Computed values

DFT (r2SCAN) gives Sr2Mg3Au2 (space group C2/m, #12) a spectral position of the reflectivity minimum of 690 nm and a reflectance at the dip minimum of 66 %.